When Cr₂Be₃B (P6₃/mmc) is calculated with DFT (r2SCAN), the ΔEf is -0.22 eV per atom.
When stannite Cu₂HgSnS₄ is calculated with DFT (r2SCAN), the ΔEf is -0.39 eV per atom.
When HgTaS2 (P-6m2) is calculated with vdW-DF-cx, the ΔEf is -0.84 eV per atom.
We ran DFT (r2SCAN) on SrCu2Sb2 (P4/nmm) and found that its ΔEf is -0.50 eV per atom.
We ran r2SCAN+rVV10 on KLiCdTe₂ (P3m1) and found that its ΔEf is -0.99 eV per atom.
We ran DFT (r2SCAN) on niccolite (nickel arsenide) and found that its ΔEf is -0.29 eV per atom. Measurements on it find a formation enthalpy of -72 kJ/mol, or -0.373 eV/atom (hexagonal, 298 K).
When Na₄AlGe (P4/nmm) is calculated with DFT (PBEsol), the ΔEf is -0.08 eV per atom.
We ran DFT (r2SCAN) on B2 nickel monoaluminide and found that its ΔEf is -0.68 eV per atom. Experiment gives it a formation enthalpy of -118.4 kJ/mol.
When CaCuAl (P6̄m2) is calculated with DFT (r2SCAN), the ΔEf is -0.19 eV per atom.
When Cs₂HBr₃Cl₂ (C2/m) is calculated with DFT (r2SCAN), the ΔEf is -1.25 eV per atom.
When IrPtB (Fddd) is calculated with DFT (r2SCAN), the ΔEf is -0.05 eV per atom.
We ran DFT (r2SCAN) on LaPdAs (P6₃/mmc) and found that its ΔEf is -1.40 eV per atom.